{"compound": "palladium indium antimonide Pd6InSb", "space_group": "P4/mmm, tetragonal", "system": "neutral palladium vacancy (VPd) (site 2 of 2), 32-site supercell", "method": "r2SCAN meta-GGA", "density of states within about 0.4 eV of the Fermi energy [states/eV per atom]": 0.403}
{"compound": "La2PTe", "space_group": "R3m, rhombohedral", "system": "neutral phosphorus vacancy (VP), 28-site supercell", "method": "DFT-LDA", "density of states within about 0.4 eV of the Fermi energy [states/eV per atom]": 0.610}
{"compound": "barium strontium chromium oxide Ba2SrCr2O8", "space_group": "R3m, rhombohedral", "method": "v2-sregTM", "density of states within about 0.4 eV of the Fermi energy [states/eV per atom]": 0.390, "degree of spin polarisation around EF [%]": 99.99, "maximum local spin moment [Bohr magnetons]": 0.948}
{"compound": "PdAgF4", "space_group": "P21/c", "method": "r2SCAN+SOC", "remark": "doubtful: a missing or small moment may come from starting with too little spin, or none", "density of states within about 0.4 eV of the Fermi energy [states/eV per atom]": 0.351}
{"compound": "Ge3SiC", "space_group": "Cm, monoclinic", "system": "boron on the carbon site (BC) (next to 3 Ge and 1 Si), 1 out of 6", "method": "HSE12", "density of states within about 0.4 eV of the Fermi energy [states/eV per atom]": 0.059}
{"compound": "CaYPd4Al2 intermetallic", "space_group": "P-6m2, hexagonal", "system": "tantalum on the yttrium site (TaY), 1 out of 4", "method": "r2SCAN meta-GGA", "density of states within about 0.4 eV of the Fermi energy [states/eV per atom]": 0.499}
{"compound": "α-tin", "system": "aluminum on a lattice site (AlSn), 6.25% Al doping", "method": "rev-vdW-DF2", "density of states within about 0.4 eV of the Fermi energy [states/eV per atom]": 0.207}
{"compound": "ZrMoSeTe3", "space_group": "P3m1, trigonal", "system": "iodine on the tellurium site (ITe) (site 3 of 3), 1 out of 12", "method": "rVV10", "density of states within about 0.4 eV of the Fermi energy [states/eV per atom]": 0.446}